Computed values

decomposition of adsorbed RhO(acac) to adsorbed Rh(acac) and an adsorbed O atom on Rh(100), acac: acetylacetonate | rev-vdW-DF2 | TS Rh···O distance (bond cleavage): 2.48 Å | magnitude of the TS imaginary frequency with the slab atoms held fixed: 135 cm^-1 | q_ads(TS), net Bader charge: -1.16 e | zero-point energy correction to the forward activation energy: -0.05 eV